G0W0@ωB97X-D3(BJ)//ωB97X-D3(BJ) run on gaseous Sn(OtBu), name: (tert-butoxo)tin (remark: not checked against measurements) finished: binding energy of occupied level 1 (counted from the highest, with levels of like energy grouped) = 6.5 eV, binding energy of occupied level 2 (counted from the highest, with levels of like energy grouped) = 9.6 eV, binding energy of occupied level 3 (counted from the highest, with levels of like energy grouped) = 10.0 eV, binding energy of occupied level 4 (counted from the highest, with levels of like energy grouped) = 10.0 eV, binding energy of occupied level 5 (counted from the highest, with levels of like energy grouped) = 11.5 eV, binding energy of occupied level 6 (counted from the highest, with levels of like energy grouped) = 12.0 eV
LAK with a full core hole on r2SCAN geometries run on a-GaZnO (Ga:Zn = 2:1), O atom (neighbours Ga at 1.89 Å (which has 3 O), Ga at 1.89 Å (4 O), Zn at 1.95 Å (4 O); 3.06 Å from the defect) at an O vacancy (charge 0; the missing O was bonded to 3 Ga; nearest metals Ga at 1.3 Å, Ga at 1.8 Å, Ga at 2.9 Å, Zn at 3.4 Å and Ga at 3.5 Å) (remark: such values missed their lab check; a learned potential made the glass; includes a lasting rearrangement of the glass) finished: shift of the onset of the O K-edge absorption (relative to the same atom without the defect) = -0.38 eV, shift of the centroid of the O K-edge absorption (relative to the same atom without the defect) = 0.17 eV
HSE06-D3(BJ)//r2SCAN+rVV10 with a ωB97M-V cluster correction run on α-cristobalite SiO2(101) with 4.9 single silanols per nm², reaction O-H* + SiH2(NMe2)2 → O-SiH2(NMe2)* + HNMe2 (first ligand exchange), 1.63 nm² cell (remark: not checked against measurements; other bonds change too) finished: reaction energy (from the separated reactants to the separated products) = -0.96 eV, reaction energy (from the separated reactants to the adsorbed products, before desorption) = -1.71 eV, desorption energy of the gaseous product = 0.75 eV
r²SCAN run on polar orthorhombic (Pca21) ZrO2 with Ga on 12.5% of the cation sites and compensating vacancies on 3.12% of the O sites, (111) film at +2% biaxial strain, one quasi-random Zr28Ga4O62 cell, lowest unconstrained path found for polarization reversal in 32 formula units (remark: not checked against measurements; the polar phase is strongly distorted) finished: switching barrier = 65.5 meV per formula unit
r²SCAN run on aluminum nitride, Alᵢ, net spin 0 μB at charge +1 and 1 μB at charge 0 (remark: such energies were too low in their lab check) finished: vertical photoionization energy (electron release from charge 0) = 1.42 eV, vertical emission energy if radiative (hole capture at charge 0) = 3.49 eV
LDA on PBEsol geometries run on Al₂La (space group Fd3̄m), La randomly substituted for Al, 5.9 per 100 lattice sites, or 9% of the Al sites (remark: from only two cells) finished: density of states at the Fermi level = 0.67 states/(eV atom)
RPBE//rev-vdW-DF2 run on surface reaction *HF → *F + *H on the Rh(111) surface already carrying 11.9 fluorine atoms per nm², 1.01 nm² cell (remark: not checked against measurements; an adsorbed state may be short-lived) finished: reaction energy (each species adsorbed separately) = 2.72 eV
BEEF-vdW + harmonic transition-state theory on rescaled rev-vdW-DF2 geometries and vibrations run on outward diffusion of O at the Ru(0001) surface, the most weakly bound atom of an adsorbed layer of 15.7 O atoms/nm² (9 per cell), with the others left on the surface, from its most stable site up to 2.15 Å deep to that on the surface (remark: not checked against measurements) finished: log10 of the rate constant in s⁻¹ (200 °C) = -11.4, log10 of the rate constant in s⁻¹ (300 °C) = -7.1, log10 of the rate constant in s⁻¹ (400 °C) = -4.1